First-principles data

When cyclo-C(CHC)CCHCHCCH(O) adsorbed on Ru(10$\bar{1}$5) is calculated with rev-vdW-DF2, the d(C_ads–Ru_surf), shortest is 1.97 Å, the d(O_ads–Ru_surf), shortest is 2.03 Å, the maximum C–C bond distance in the adsorbate is 1.56 Å and the C–O bond distance in the adsorbate is 1.43 Å.